Calculated properties

We ran r2SCAN+SOC on a Si(Al) center in L21 ScPd2Al (1 out of 8) and found that its substitution energy is 0.6 eV.
When CuHfNS (space group R-3m) is calculated with HSE06, the formation energy is -1.2 eV/atom.
We ran PET-OMat-S (machine-learned potential) on a Sc(Hf) center in CaHf2Ir2 (space group I4/mmm) (1 out of 10) and found that its substitution energy is 0.1 eV.
We ran r²SCAN on a Co(Ru) center in NbRu2Al (space group Fm-3m) (1 out of 16) and found that its substitution energy is 1.3 eV.
When the BaSrSi (100) surface (space group Pnma) (t_film = 16.8 Å) is calculated with PBEsol, the ionization potential is 1.8 eV.
We ran r²SCAN on a neutral Ge(B) center in Nb2BGe (space group P63/mmc) (supercell size: 32 atoms, reference: pure elements) (remark: doubtful) and found that its formation energy is 2.5 eV.
We ran PBEsol on the Y2OS2 (001) surface (space group P21/c) (t_film = 10.1 Å) and found that its electron affinity is 3.5 eV.
We ran PBEsol on a Sc(Zr) center in ZrPd6In (space group P4/mmm) (1 out of 4) (remark: doubtful: the average over energy may be far from the value at the Fermi level itself, and can even change the other way) and found that its density of states within about 0.4 eV of the Fermi level is 0.544 states/eV per atom.
We ran mBEEF on a Mn(Ti) center (site 1 of 2) in Zr2Ti4NbN7 (space group Immm) (x_Mn = 25%) and found that its density of states within about 0.4 eV of the Fermi level is 0.373 states/eV per atom, its spin polarisation near the Fermi level is 1.15 %, its net spin moment of the cell is 4.244 μB and its largest spin moment on one atom is 4.165 μB.
We ran PBEsol on the InAl3P3Sb (11-20) surface (space group R3m) (t_film = 8.1 Å) and found that its electron affinity is 4.3 eV.
We ran r²SCAN on Ba2SiO2S2 (space group P21/m) and found that its electron effective mass is 0.70 m_e.
We ran vdW-DF on Ti5WCo4 (space group P4/mmm) (remark: doubtful: it includes the strain energy of another functional's geometry) and found that its formation energy is -0.3 eV/atom.
We ran r²SCAN on Hg substituting for B (site 1 of 2) in Cd2B2O5 (space group P-1) (1 in 8) and found that its substitution energy is 7.9 eV.
When Li4Ba2AsP3 (space group Amm2) is calculated with r²SCAN, the formation energy is -1.0 eV/atom.
We ran SevenNet-0 (machine-learned potential) on La6Co2N (space group C2/m) (remark: doubtful: it relaxed to a cell whose proportions differ from the given one's by over 8%; without LO-TO splitting) and found that its highest zone-center phonon is 260 cm-1.
When a two-dimensional crystal of Bi2SSeI2 (space group Pm) (layer count 3) is calculated with r2SCAN+D3(BJ), the electron effective mass is 0.26 m_e.